At the DD-r2SCAN level, Ag on Hf's site in monoclinic HfO2 (P21/c) (net spin 1 μB at charge 0 and 0 μB at charge -1) (remark: one charge is never the lowest (negative U); such values missed their lab check) shows a vertical photoluminescence energy for electron capture at charge 0 of 3.49 eV and a vertical optical transition energy for electron ionization at q = -1 of 6.30 eV.